Computed values

When an Ar interstitial defect (Ar$_\text{i}$) in monoclinic As$_2$Se$_3$ is calculated with DD-RSH-CAM, the r$_{min}$(Ar–Se), charge state q = 0 is 3.01 Å and the r$_{min}$(Ar–As), charge state q = -2 is 2.91 Å.